{"formula": "bare Mo(110) surface", "case": "Cl atom (bonded to 3 Mo of the surface; one of 2 alike) of reacted SiH2Cl2 (split into SiH2 (on Mo) and 2 × Cl (on Mo)), coverage 0.89 per nm²", "xc": "RPBE ΔSCF on r2SCAN+rVV10 geometries", "remark": "not checked against measurements; other products may be lower", "Cl 2p3/2 CLS vs. Si-bonded Cl in gas-phase SiH2Cl2 (WF of the adsorbate-free surface added) [eV]": -2.56}
{"formula": "CH3CHC adsorbed on the Si-terminated TiSi(210) surface (b < c < a)", "xc": "rev-vdW-DF2", "minimum adsorbate–surface C–Si distance [Å]": 1.90, "minimum adsorbate–surface C–Ti distance [Å]": 2.08, "maximum C-C bond length within the adsorbate [Å]": 1.50, "maximum C–H bond distance in the adsorbate [Å]": 1.11}
{"formula": "the reaction H2* + O* → OH* + H* on Ru/Si-terminated CsCl-type RuSi(110)", "xc": "harmonic transition-state theory on r2SCAN+rVV10//rev-vdW-DF2", "remark": "the same calculation in rev-vdW-DF2 missed its lab check on barriers", "common logarithm of the rate constant of the forward reaction in s⁻¹ per site, at 200 °C and unit coverages": 3.7, "common logarithm of the rate constant of the forward reaction in s⁻¹ per site, at 300 °C and unit coverages": 5.3, "common logarithm of the rate constant of the forward reaction in s⁻¹ per site, at 400 °C and unit coverages": 6.4, "base-10 logarithm of the per-site reverse rate constant in s⁻¹ at 300 °C and unit coverages": 5.8}
{"formula": "amorphous InGaZnO4 of low density (5.53 g/cm³)", "case": "O atom (bonded to 1 Ga and 2 Zn; 2.78 Å from the defect) at an O vacancy holding two H (charge +2; as one H on metal and a hydroxyl; the missing O was bonded to 2 In, 1 Ga and 1 Zn; nearest metals Ga at 1.7 Å, Zn at 2.0 Å, In at 2.6 Å, In at 2.9 Å and Ga at 3.1 Å)", "xc": "DFT (r2SCAN)", "remark": "such values missed their lab check; a learned potential made the glass; the sign means little, as η is near 1", "electric quadrupole coupling constant C_Q of the O-17 nucleus [MHz]": -5.27, "asymmetry parameter of the nuclear quadrupole interaction": 0.99}